Calculations on dilute-limit Sc incorporation in W-Mo compound WMo (space group Cmmm) with r2SCAN yield a heat of solution of Sc of 0.14 eV, a heat of solution of Sc at saturation of 0.14 eV, a change of volume by one atom of Sc of 2.7 Å³ and a binding energy of Sc with a vacancy of 0.18 eV.